First-principles data

gallium nitride by DFT (PBE) -> density ρ 5.894 g cm⁻³, average distance from each atom to its closest neighbor 1.969 angstrom, a 3.222 angstrom, unit cell dimension c 5.248 angstrom, avg. NN distance at the Ga site (4 neighbors) 1.971 angstrom [lab value: density 6.15 g/cm³ (wurtzite, 300 K), a = 3.189, c = 5.182 Å (hexagonal, 300 K)]
tetragonal NbLi4O4 (I4/m) by r2SCAN+rVV10 -> D(E) averaged from about 0.2 eV below to about 0.2 eV above EF 0.029 states/eV per atom